First-principles data

crystal & symmetry & system & theory & surface energy [J/m2] \\
\hline
Cu$_{4}$HfSi$_{2}$(001) & P4$_{2}$/mnm & - & DFT-r2SCAN & 1.83 \\
Sn$_{6}$Fe$_{6}$Lu(10-10) & P6/mmm & - & DFT-r2SCAN & 1.06 \\
Pd$_{5}$P(110) & C2/m & - & DFT-r2SCAN & 1.32 \\
C$_{14}$S$_{4}$F$_{8}$(20-3) & P2$_{1}$/c & - & r2SCAN+D4 & 0.08 \\
C14 Laves phase Fe$_{2}$Zr(10-13) & - & - & DFT-r2SCAN & 2.40 \\
Ta5Ga2C3 & R-3m & (01-12) surface & DFT-r2SCAN & 2.09 \\
Al$_{13}$Mn$_{2}$(1-10) & P-1 & - & DFT-r2SCAN & 1.17 \\
Ca$_{5}$P$_{3}$H(0001) & P6$_{3}$/mcm & - & r2SCAN+rVV10 & 0.84 \\
scheelite ZrGeO$_{4}$(114) & - & - & DFT-r2SCAN & 1.32 \\
rock-salt CaS & Fm-3m & (100) surface & r2SCAN+rVV10 & 0.63 \\
Au$_{5}$Sc$_{3}$(001) & P4/mmm & - & DFT-r2SCAN & 1.51 \\
Cu3Ni4ScO12 & Im-3 & (310) surface & DFT-r2SCAN & 1.26 \\
SnTi$_{4}$(011) & Imma & - & DFT-r2SCAN & 1.71 \\
AlSr$_{3}$O$_{4}$F(112) & I4/mcm & - & DFT-r2SCAN & 1.01 \\
In2SnSe & I-42d & (100) surface & DFT-r2SCAN & 0.47 \\
In$_{3}$LiAs$_{2}$S$_{2}$(113) & P-4m2 & - & r2SCAN+rVV10 & 0.75 \\
CaAs$_{2}$P(10-1) & P-1 & - & r2SCAN+rVV10 & 0.74 \\
AsF5 & P63/mmc & (10-13) surface & r2SCAN+rVV10 & 0.14 \\
HgAs$_{2}$O$_{6}$(10-12) & P-31m & - & DFT-r2SCAN & 0.64 \\
Sm3Mg2Al & P-3m1 & (11-20) surface & DFT-r2SCAN & 1.02 \\
VCoB3 & Cmcm & (170) surface, no spin & DFT-r2SCAN & 2.88 \\
CuCoMnGe$_{2}$(010) & Pmma & - & DFT-r2SCAN & 1.33 \\
β-BiI(001) & - & - & r2SCAN+rVV10 & 0.14 \\
RhMoP(100) & Pnma & - & DFT-r2SCAN & 2.25 \\
C6H14N4 & C2/c & (021) surface & r2SCAN+rVV10 & 0.17 \\
Hg$_{5}$Te$_{4}$S(11-26) & R3m & - & r2SCAN+rVV10 & 0.30 \\
Al$_{2}$Fe$_{3}$Ge(11-20) & P6$_{3}$/mmc & - & DFT-r2SCAN & 1.72 \\
CuTaF6 & R-3 & (01-12) surface & r2SCAN+rVV10 & 0.24 \\
TiCu2P & I41/amd & (116) surface & DFT-r2SCAN & 1.37 \\
Ni$_{5}$Mn$_{3}$(010) & Cmmm & - & r2SCAN+rVV10 & 2.64 \\
Al$_{4}$CaSrO$_{8}$(100) & Imm2 & - & DFT-r2SCAN & 1.45 \\
chalcopyrite LiInTe2 & I-42d & (102) surface & r2SCAN+rVV10 & 0.45 \\